At the r2SCAN level, V2CSi in Pmn21 (on the lattice of Mo2CSi) shows an electrical resistivity at 300 K of 53.3 μΩ-cm.
According to r2SCAN+SOC, W2AlGaS8 in Cm has an E_form of -0.69 eV per atom.